DFT results

interstitial F at the coincidence interface of tetragonal MoSi2(110) with bcc Ta(110), 1.06 nm² of interface per solute atom, supercell with 3:7 surface cells, rotation angle 24.7°, in-plane strains in Ta of 1.4% and -3.1%; GGA-PBEsol (remark: not checked against measurements; an idealized interface, with no sites tried inside the Ta); segregation energy from an interstitial site in bulk MoSi2 (negative if bound) (most stable site) -4.01 eV
B_i at the t-MoSi<sub>2</sub>(110)/3C-SiC(111) CSL interface (Si-terminated SiC), 0.71 nm² of interface per solute atom, surface cell ratio 4:9, relative rotation 0.1°, residual SiC strain -2% / -2.3%; RPBE (remark: not checked against measurements; an idealized interface, with no sites tried inside the SiC); segregation energy from an interstitial site in bulk MoSi2 (negative if bound) (most stable site) -1.38 eV
interstitial B at the coincidence interface of tetragonal MoSi2(110) with N-terminated wurtzite AlN(000-1), lowest-energy interstitial site, 1 solute per 0.71 nm², 4:9 surface-cell coincidence, twist 0.1°, AlN strain -2.8% and -3.1%; r²SCAN (remark: not checked against measurements; an idealized interface, with no sites tried inside the AlN); segregation energy from an interstitial site in bulk MoSi2 (negative if bound) -2.42 eV
interstitial B at the coincidence interface of tetragonal MoSi2(110) with O-terminated α-quartz SiO2(0001), 1.59 nm² of interface per solute atom, surface cell ratio 9:7, relative rotation 19°, residual SiO<sub>2</sub> strain 4.4% / 4%; GGA-PBEsol (remark: not checked against measurements; an idealized interface, with no sites tried inside the SiO2; the partner has distorted); segregation energy from an interstitial site in bulk MoSi2 (negative if bound) (most stable site) -2.04 eV